Simulation summary

Calculations on NdAlO3 (Imma, no. 74) with r2SCAN, without spin-orbit coupling, at 300 K yield a DOS effective mass of electrons mde of 0.56 m_0 and a hole density-of-states effective mass of 4.41 m_0.
Calculations on wurtzite ZnO (P63mc, no. 186) with DFT-r2SCAN yield a clamped-ion permittivity ε∞ computed with the r2SCAN functional of 4.39. When it is measured, the electronic permittivity is 3.7 (optical frequencies).
With DFT-r2SCAN, we obtain for Pr2IrAg (P4/mmm, no. 123) a B0 of 78 GPa.
With DFT-r2SCAN, we obtain for Na2W2O7 (Cmce, no. 64) a ρ of 5.53 g/cm^3, a decomposition energy ΔEd (compound minus competing phases) of -3 meV atom⁻¹ and an atomization energy per atom of 5.79 eV atom⁻¹.
With DFT-r2SCAN, we obtain for the BaSnO3(10-10) surface (P63/mmc, no. 194) a surface energy σ of 1.24 J/m².
Calculations on Sc5W2O12 (C2/m) with PBE0 yield a calculated lowest direct bandgap of 2.35 eV and a ρ of 5.99 g/cm^3.
Calculations on Hf3GeO8 (P-43m, no. 215) (carriers: electrons) with DFT-HSE06 yield a smallest HSE06 direct gap between the first and second conduction bands near the band edge (up to 5 eV) of 0.00 eV.
With r2SCAN+rVV10, we obtain for Ba2CaCu2Si2 (P-3m1, no. 164) a ρ of 4.26 g/cm^3 and an atomization energy per atom of 3.87 eV atom⁻¹.
With DFT-r2SCAN, we obtain for HfRh4Zn2 (Cmmm, no. 65) a formation energy from the elements of -0.57 eV atom⁻¹.
Calculations on ordered In0.5Al0.5As (Pna21, no. 33) with an optimally tuned hybrid (PBE-based) yield an optimally tuned short-range exact-exchange fraction of 26.3 % and a WF spread Ω for the orbital used to tune the hybrid of 3.50 Å².
Calculations on TiNb3WOsB4 (Pm, no. 6) with DFT-r2SCAN yield a volume per atom of 11.9 A^3/atom.
With DFT-PBEsol, we obtain for the Y4GaZrS4(001) surface (I4/m, no. 87) a work function φ of 3.01 eV.